Simulation summary

Q: What does r2SCAN molecular dynamics give for the recoil ejection of SiF2 from the surface of α-quartz SiO2(0001) with 9.7 F per nm² (kick along the outward normal to the group SiF2 as a whole, which has 2 Si-O bonds to the surface and whose Si lies 1.29 Å below the highest atom, 1.44 nm² cell at 0 K, one trajectory after a recoil of 17.83 eV) (remark: may be off, as the trajectory didn't conserve energy well)?
A: The outward normal displacement Δz of SiF2 at 235.35 fs is 3.50 angstrom, the outward normal displacement Δz of SiF2 at 295.35 fs is 4.00 angstrom and the outward normal displacement Δz of SiF2 at 361.56 fs is 4.52 angstrom.

Task: estimate the r2SCAN molecular dynamics result for the recoil ejection of SiF2 from the surface of p(2×2)-reconstructed Si(100) slab (initially adsorbate-free, tilted dimers) with F added at a surface density of 8.5 nm⁻² (5.12 eV center-of-mass recoil of SiF2 along the outward normal, with its Si atom 1.49 Å below the highest atom and 2 Si-Si bonds to the substrate, cell area 1.18 nm², T = 0 K, one trajectory) (remark: may be off, as the trajectory didn't conserve energy well).
Answer: outward normal displacement Δz of SiF2 at 14.58 fs 0.55 angstrom, outward normal displacement Δz of SiF2 at 29.42 fs 1.02 angstrom, outward normal displacement Δz of SiF2 at 50.17 fs 1.50 angstrom, outward normal displacement Δz of SiF2 at 262.66 fs 2.00 angstrom, outward normal displacement Δz of SiF2 at 377.07 fs 2.52 angstrom and outward normal displacement Δz of SiF2 at 465.34 fs 3.02 angstrom

Task: estimate the r2SCAN molecular dynamics result for the recoil ejection of SiF2 from the surface of Si0.5Ge0.5(100)(2×1) with one H at each end of every dimer, after taking up 1.6 × 10¹⁴ HF/cm² (kick along the outward normal to the group SiF2 as a whole, which has 1 Si-Si and 1 Si-Ge bonds to the surface and whose Si lies 1.45 Å below the highest atom, 1.22 nm² cell at 0 K, one trajectory after a recoil of 4.909 eV).
Answer: outward normal displacement Δz of SiF2 at 464.8 fs 3.50 angstrom